Simulation summary

formula & symmetry & system & functional & remark & result \\
\hline
freestanding ZrO2 membrane with (010) faces and 2 cation layers, derived from the centrosymmetric Pbcn polymorph & - & bare slab, Miller indices for a 5.0 × 5.6 × 5.2 Å cell & LDA on r2SCAN+rVV10 geometries & not checked against measurements; the Pbcn crystal isn't quite a minimum; the film left that phase as it relaxed, and what it became depends on the search & surface excess energy per unit area relative to the parent crystal, averaged over both sides 1.360 J/m^2; E_rel (reference: bulk monoclinic P21/c) 1304.3 meV per cation; absolute electrostatic potential energy difference between the vacuum regions on either side of the slab 0.00 eV \\
isolated neutral Se–Hf atom pair & - & lowest state found, referenced to the free atoms & scalar-relativistic PBE0 & not checked against measurements & energy relative to the separated atoms at R = 0.35 Å 8423.9 eV; energy relative to the separated atoms at R = 0.4 Å 5712.4 eV; energy relative to the separated atoms at R = 0.45 Å 4013.5 eV; energy relative to the separated atoms at R = 0.5 Å 2888.3 eV; energy relative to the separated atoms at R = 0.6 Å 1525.3 eV; energy relative to the separated atoms at R = 0.7 Å 840.4 eV \\
amorphous SiO2 with 1.4 free OH per nm² & - & one impact of a neutral 5 eV H atom, incident along the normal, aimed at a point 0.1 Å from the highest Si atom, on a line that passes 1.28 Å from O at the top and 1.96 Å from H 0.1 Å above the top, slab at 0 K & r2SCAN molecular dynamics & not checked against measurements; one trajectory, not a mean; a learned potential made the glass & residual broken-bond count in the slab 0.00 \\
TiSi2 & Fddd & P migration by the interstitial mechanism, at rest P takes a site of Si and pushes that atom out, with a the shortest axis and c the longest, at the highest saddle for diffusion along [100], P next to 5 Ti and 9 Si, host Si displaced off the lattice sites & r²SCAN & - & q_Bader(P) -1.17 e; P Bader volume 17.6 Å³ \\
5-layer stack of BN in Ab Ca Ab Ca Ab stacking & - & stacking sequence read from the bottom up, capital letters denote anions & r2SCAN+rVV10 & - & lattice parameter fixed to that of the isolated monolayer 2.498 angstrom; electrostatic potential step Δφ across the slab (vacuum above minus below) 0.0 mV; vertical 2D polarization (up is positive) 0.000 pC/m \\
trigonal NTa2 & P-31m, no. 162 & O bound to the N vacancy, energetically most favorable N site & RPBE on rescaled r2SCAN geometries & not checked against measurements & base-10 logarithm of the number of vacancies per host atom needed to bind half of the oxygen atoms at 100 °C -24.4; base-10 logarithm of the number of vacancies per host atom needed to bind half of the oxygen atoms at 400 °C -13.7; base-10 logarithm of the number of vacancies per host atom needed to bind half of the oxygen atoms at 800 °C -8.7 \\
amorphous In-Ga-Zn oxide (In:Ga:Zn = 1:3:2) & - & Zn atom (bonded to 4 O; 3.36 Å from the defect) at interstitial H (charge -1; as H on metal; nearest metals Zn at 1.7 Å, Zn at 2.1 Å, Ga at 2.5 Å, In at 3.2 Å and Zn at 3.4 Å) & LAK on r2SCAN geometries & such values missed their lab check; a learned potential made the glass; usually not the lowest form at this charge & ⁶⁷Zn NMR quadrupolar coupling parameter C_Q 24.9 MHz \\
tetragonal NbP & I41md, no. 109 & freestanding nanowire (growth direction [110], diameter 0.93 nm), modeled as a periodic Nb10P10 cell of 20 atoms & RPBE on rescaled r2SCAN geometries & partly reconstructed from the ideal cut; functionals differ widely on its moments & maximum magnetic moment per atomic site 0.00 Bohr magnetons \\
bare β-Si3N4(0001) & - & etch step *NH + HF(g) → F (on 1 Si) + *NH-H (HF splitting its H-F bond; once the site has reacted with 1 HF), 1.50 nm² cell & rev-vdW-DF2//r2SCAN+rVV10 & not checked against measurements; the surface is metastable, as it has a lower form & E_ads of the reactant (negative if bound) -0.47 eV; energy change on forming the product from the separated reactants -2.51 eV \\
wurtzite Al0.75Sc0.25N with Zn on 8.33% of the cation sites and Si on 8.33% of the cation sites & - & stress-free, one quasi-random Al28Sc12Si4Zn4N48 cell & GGA-PBEsol & the same calculation in r2SCAN+rVV10 missed its lab check & thickness-mode electromechanical coupling coefficient kt² 15.3 % \\
Si & - & In–Si defect pair (In_Si–Si_i), lowest-energy configuration for each charge state & HSE & - & (+1/0) charge transition level above the VBM at -1.5% hydrostatic volume change 1.093 eV; (+1/0) charge transition level above the VBM at +1.5% hydrostatic volume change 1.109 eV; (+1/0) charge transition level above the VBM at -1% strain under uniaxial stress along [110], most favorable defect orientation 1.024 eV \\
amorphous InGaZnO4 (cooled at 270 K/ps) & - & O atom (bonded to 2 Ga and 1 Zn; 2.64 Å from the defect) at an O vacancy holding one H (charge +1; as H on metal; the missing O was bonded to 2 In and 1 Ga; nearest metals Ga at 1.5 Å, In at 2.2 Å, In at 2.7 Å, Ga at 3.5 Å and Ga at 3.6 Å) & HSE06 on r2SCAN geometries & such values missed their lab check; a learned potential made the glass & nuclear quadrupole coupling constant C_Q of ¹⁷O 5.79 MHz \\
SiHF3/Mo(110) adsorption system & - & - & detailed balance with unit sticking on rev-vdW-DF2 & this method missed its lab check on binding energies; some starts fell apart, so it may be short-lived & log10(kd/s⁻¹) for desorption at 200 °C 13.3; log10(kd/s⁻¹) for desorption at 300 °C 13.5; log10(kd/s⁻¹) for desorption at 400 °C 13.6 \\
SiO2 on Si(110) & - & Si dangling bond (backed by three Si, a centre of the Pb family) near the interface, 0.9 Å into the Si from interface 1, total charge 0, reaction: Si• + NH3 → Si-NH2 + H & LC-ωPBE & one path at one site in one model; the released atom ends up bonded, not free; an end point may not be fully relaxed; the path dips below its start; not checked against measurements & ΔE = E_final − E_initial 0.13 eV \\
amorphous fluorinated silicon oxide (SiOF) with 7 at.% fluorine (simulation cell Si36F8O68) & - & reaction Si-O + NH3 → Si-NH2 + H-O of one molecule with one Si-O bond, breaking one 1.63 Å bond picked so that both TS and product lie low in energy, where the target Si has 4 bonds to O and the outgoing O has 2 to Si meeting at 123° & r2SCAN on r2SCAN+rVV10 geometries & barely checked against measurements; the glass is a bond-switching model; other bonds change too; probably about 0.2 eV too low, to judge by coupled cluster on molecules; includes the molecule's move from another atom, where it may react more easily & activation energy relative to the molecule's lowest-energy state next to the bond 0.84 eV \\
Y-doped polar orthorhombic Hf0.5Zr0.5O2 (Pca2₁) with Y on 6.25% of cation sites and charge-compensating vacancies on 1.56% of O sites & - & (001) film with εxx = εyy = -2% in the film plane, one Hf15Zr15Y2O63 SQS supercell, homogeneous reversal, former spacer layers carrying the polarization afterwards and former polar layers acting as spacers & r2SCAN+rVV10 & this method missed its lab check; real films switch at far lower fields & forward intrinsic coercive field (maximum-slope estimate from the switching path) 10.7 MV/cm; intrinsic coercive field from max. dE/dP along the path, backward switching 8.3 MV/cm \\